First-principles data

formula	system	method	remark	segregation energy from a substitutional site in bulk Cu (negative if bound) [eV]
Co at the Σ5 (001) twist grain boundary in fcc Cu	substituting for Cu 2.8 Å from the boundary plane, one solute atom per 0.64 nm²	r2SCAN	this method missed its lab check	0.00